Calculated properties

Task: estimate the ωB97X-D3(BJ) result for the gas-phase ligand exchange RuOF4 + SiH(CH3)3 → RuH(O)F3 + SiF(CH3)3 (remark: a species has a lower, rearranged form).
Answer: r(Ru–H) for the bond formed in the first product 1.56 Å, BO_Mayer(Ru–H) of the new bond in product 1 0.89 and Hirshfeld charge of Ru in the first product 0.88 e